DFT results

Compound, Symmetry, Case, Functional, Remark, Result
aqueous [Au(HSO4)(H2O)3]²⁺ ion, -, "square planar, singlet, ligand bound by 1 sulfuryl O, protonated at sulfuryl O; ligand, in any protonation state: sulfate", ωB97M-V/SMD//B3LYP-D4 with 12 explicit outer waters, -, combined IAO charge of all outer-sphere H2O molecules 0.97 e
a-InGaZnO4 with 6.9 surface OH sites per nm², -, "band of the Zr-Cl stretch of Cl bonded to Zr (one mode per cell) at the reacting site after the step O-ZrCl3* + H2O → O-ZrCl2(OH)* + HCl (earlier: ZrCl4 binds at O-H and loses Cl as HCl), 1.2 nm² surface cell", r²SCAN+rVV10, "not checked against measurements; one small patch, and a learned potential made the glass; other bonds also changed, which the equation doesn't show; the product may have lower forms", surface-normal component of the infrared intensity per cell 31 km/mol
bare Mo(110) surface, -, "Zr atom (bonded to 4 N) of intact adsorbed Zr(NEtMe)4, θ = 0.65 nm⁻²", PBEsol ΔSCF on r²SCAN+rVV10 geometries, "its lab check passed, but had no case like this; its calibration, in a metal, may not carry over; less sure for a transition metal in a compound", "binding energy of the Zr 3d5/2 photoemission line (zero at the Fermi level, calibrated using one measured line) 179.85 eV"
5-layer stack of H-MoTe2 in AbA CaC AbA BcB CaC stacking, -, "stacking sequence read from the bottom up, capital letters denote anions", HSE06-D3(BJ) on r²SCAN+rVV10 geometries, not checked against measurements, "out-of-plane potential difference (top minus bottom, in vacuum) -108.1 mV; out-of-plane 2D polarization (positive upward) -0.957 pC/m"
zinc blende Al0.67Sc0.33N with C on 4.17% of the anion sites and O on 4.17% of the anion sites, -, "zero stress, one Al32Sc16C2N44O2 special quasirandom structure (SQS)", HSE06 on r²SCAN+rVV10 geometries, not checked against measurements, ΔE vs. wurtzite (B4) 126.3 meV per formula unit
Y2O3 with an amorphous structure, -, "reaction Y-O + HCl → Y-Cl + H-O of one molecule with one Y-O bond, one typical reaction site, bond length 2.23 Å, first shell of the attacked Y: 6 O, of the leaving O: 4 Y at 104°, 110° and 115° to the bond", r²SCAN+rVV10, this method missed its lab check on reaction energies; a learned potential made the glass; other bonds change too; the search is unsure in glasses with a metal; the molecule falls apart with no barrier; the attacked bond doesn't fully break; counted from a lower form of the glass, energy of the product minus that of the free molecule plus the empty glass -0.61 eV
amorphous Ga2O3, -, "Ga atom (bonded to 4 O; 3.05 Å from the defect) at interstitial H (charge -1; as H on metal; nearest metals Ga at 1.6 Å, Ga at 2.3 Å, Ga at 3.0 Å, Ga at 3.1 Å and Ga at 3.2 Å)", HSE06 on r²SCAN geometries, such values missed their lab check; a learned potential made the glass; usually not the lowest form at this charge, ⁷¹Ga quadrupole coupling constant (C_Q) 21.4 MHz
amorphous In-Ga oxide (In:Ga = 3:1), -, "O atom (bonded to 3 In and 1 Ga; to 2 In and 2 Ga without the defect; 3.59 Å from the defect) at an O vacancy holding one H (charge +1; as H on metal; the missing O was bonded to 2 In and 2 Ga; nearest metals Ga at 1.9 Å, In at 2.3 Å, Ga at 2.4 Å, In at 2.5 Å and Ga at 3.4 Å)", r²SCAN, such values missed their lab check; a learned potential made the glass; the structure isn't a minimum in HSE06; includes a lasting rearrangement of the glass, ¹⁷O NMR quadrupolar coupling parameter C_Q -3.09 MHz; electric field gradient asymmetry parameter 0.03
bare W(110) surface, -, "W atom (in Cl4W; bonded to 4 Cl, and to 4 W of the surface) of reacted WCl6 (split into Cl4W (on W) and 2 × Cl (on W)), θ = 0.88 nm⁻²", PBEsol ΔSCF on r²SCAN+rVV10 geometries, "its lab check passed, but had no case like this; other products may be lower; less sure for a transition metal in a compound", "binding energy of the W 4f7/2 photoemission line (zero at the Fermi level, calibrated using one measured line) 31.66 eV; W 4f7/2 binding energy shift relative to the substrate peak 0.26 eV"
MgO, Fm-3m, "vacancy of Mg, net spin 1 μB at charge -1 and 0 μB at charge -2", DD-r²SCAN, -, ΔQ (-1/-2) 1.69 amu^½ Å; peak atomic displacement for the -1/-2 charge-state pair 0.16 Å
intermediate in the gas-phase exchange of ligands between WH3F3 and BH3 to give WH4F2 and BH2F, -, "singlet state, old and new bonds both present", PW6B95-D3(BJ)//ωB97X-D3(BJ), not checked against measurements, relative enthalpy ΔH at 298 K (isolated reactants taken as zero) -108.4 kJ/mol
clean rhodium (111) surface, -, "ordered monolayer of the phosphonic acid C11H26NO3P (R-PO(OH)2 → RPO3H* + ½ H2, R = 11-aminoundecyl), areal density 4.6 nm⁻², 2-molecule supercell", rev-vdW-DF2, this kind of calculation missed its lab check, "z_max(molecules) − z_max(uncoated surface), excluding H atoms 15.8 Å"
amorphous MgSiO3, -, "reaction Mg-O + HCl → Mg-Cl + H-O of one molecule with one Mg-O bond, at one 2.35 Å bond picked as typical, with the attacked Mg bonded to 6 O, and the leaving O to 1 Si and 3 Mg at angles of 79°, 113° and 126° to the bond", r²SCAN on r²SCAN+rVV10 geometries, the same calculation in r2SCAN+rVV10 missed its lab check on reaction energies; a learned potential made the glass; other bonds change too; the search is unsure in glasses with a metal; the molecule splits at another bond first, energy of the product minus that of the free molecule plus the empty glass 1.13 eV
BH on Ir(100), -, supercell area of 1.19 nm², r²SCAN+rVV10//rev-vdW-DF2, -, "average formation energy per adsorbate with respect to BH3 and H2 gases, 14.3 adsorbates/nm² -2.40 eV; average formation energy per adsorbate with respect to BH3 and H2 gases, 15.9 adsorbates/nm² -2.29 eV; average formation energy per adsorbate with respect to BH3 and H2 gases, 21.0 adsorbates/nm² -1.89 eV"
monoclinic ZrO2, P21/c, "Si on Zr's site next to interstitial H, charge 0, spin 1/2, about C1 symmetry, nucleus: O with 1 Si at 1.63 Å and 2 Zr at 2.13 to 2.24 Å, 1.63 Å from the atom with the most spin", HSE06, this charge is never the stable one, p contribution to the site's PAW-sphere spin magnetisation 0.037 electrons
short-circuited W(110)/ZrO2(001)/W(110) capacitor with a polar Pca2_1 film, -, "8 cation planes thick, bcc W strained to fit the film, abrupt single-domain model, polarization counted from cubic fluorite, with 1/2 F added for each outermost cation at its top interface, polarized toward the top interface", PBEsol with a finer k-mesh on r²SCAN+rVV10 geometries, the same calculation in HSE06 missed its lab check, φ_Bn at the interface where P points from the electrode into the film 1.31 eV; n-type SBH (polarization into the interface) 1.49 eV; φ_Bp at the interface where P points from the electrode into the film 2.53 eV; p-type SBH (polarization into the interface) 2.36 eV